At the rev-vdW-DF2 level, the sublimation Zn2(C10H24N3O)2(Me)2(s) → Zn2(C10H24N3O)2(Me)2(g) (C10H24N3O has SMILES CN(C)CC([O-])(CN(C)C)CN(C)C) (molecular crystal, space group P21/c, 2 formula units per primitive cell) (remark: this method missed its lab check on differences between like compounds; this functional's sublimation energies depend on the pseudopotentials) shows a static-lattice sublimation energy of 165.9 kJ mol⁻¹, a solid-to-gas enthalpy change at 298 K of 163.1 kJ mol⁻¹, a cohesive energy of the crystal relative to unrelaxed molecules of 173.2 kJ mol⁻¹ and an intramolecular energy change on going from the crystal conformation to the relaxed gas-phase conformation of -7.3 kJ mol⁻¹.
At the optB88-vdW//r2SCAN+rVV10 level, the reaction CF3C2H4SH → C3H4F3S* + H* (by S-H scission, opening one of the surface's Si-N bonds) on amorphous Si3N4 film surface with NH2 and NH site densities of 4.3 and 4.3 nm⁻², respectively (slab cell with a surface area of 1.16 nm²) (remark: r2SCAN+rVV10 missed its lab check on barriers; its edge-sharing tetrahedra may be unusually reactive; one patch of a glass that a learned potential made; the slab has a lower form) shows an E_TS − E_IS, with the adsorbed state as initial state (IS) of 0.70 eV and a ΔE‡ relative to the separated reactants of -0.18 eV.
According to r2SCAN molecular dynamics, one impact of a neutral 5 eV F atom on pristine Si(100) in the p(2×2) asymmetric-dimer structure (normal incidence, impact parameters 1.79 Å to top-layer Si and 0.84 Å to Si at depth 1.4 Å, slab at 0 K, depth measured from the topmost host atom, positive inward) (remark: the total energy wasn't well conserved; one trajectory, not a mean) has a slab KE at t = 1.2 fs of 0.00 eV, a slab KE at t = 9.1 fs of 0.01 eV, a slab KE at t = 16.6 fs of 0.06 eV, a slab KE at t = 23.6 fs of 0.17 eV, a slab KE at t = 30.6 fs of 0.13 eV and a slab KE at t = 32.9 fs of 0.34 eV.
At the DD-r2SCAN level, La on Hf's site in HfO2 [Pca21] (in its lowest form at each charge) (remark: not checked against measurements) shows a lowest of the three principal elastic dipole components, charge -1, Fermi level pinned to the VBM (positive = lattice dilation) of 17.0 eV, an intermediate principal value of the elastic dipole tensor (positive = expansive) for charge state -1, Fermi level at the VBM of 20.3 eV and a P_max(q = -1, E_F = E_VBM), largest eigenvalue of the elastic dipole tensor (positive = expansion) of 26.8 eV.